{"compound": "Cu2ZnGeTe4", "space_group": "I-4", "system": "Ag substituting for Zn, 1 in 5", "method": "PET-OMat-S (machine-learned potential)", "substitutional energy [eV]": 0.73}
{"compound": "Zn3Au4Sc", "space_group": "P4/mmm, #123", "system": "neutral scandium-on-zinc antisite (Sc_Zn) (site 1 of 3), 32-atom supercell, referenced to the pure elements", "method": "HSE06", "remark": "doubtful: it includes the strain energy of another functional's geometry", "ΔEf [eV]": -0.09}
{"compound": "TaCo", "space_group": "P63/mmc", "method": "PET-OMat-S (machine-learned potential)", "volume per atom [Å^3/atom]": 14.2}
{"compound": "Sc5In4Ga", "space_group": "P4/mmm", "system": "(101) surface, 9.4 Å film", "method": "MS1", "E_vac − EF [eV]": 3.52}
{"compound": "CsScMo2O8", "space_group": "P-3m1", "system": "W substituting for Mo, 1 in 6", "method": "AK13", "calculated maximum gap around the Fermi energy [eV]": 4.163, "calculated E_gap (HOMO-LUMO) [eV]": 4.163}
{"compound": "MgB2C2", "space_group": "Pnnm", "system": "neutral C-on-B antisite, 60-atom cell", "method": "LC-ωPBE", "remark": "doubtful", "calculated maximum gap around the Fermi energy [eV]": 4.404, "net μ_spin per cell [μ_B]": 1}
{"compound": "TaReSi", "space_group": "P-62m", "method": "r²SCAN+SOC", "volume per atom [Å^3/atom]": 14.7}
{"compound": "InPd2Zr2Sb", "space_group": "I-42d, #122", "method": "HSE06", "calculated band gap Eg [eV]": 0.67}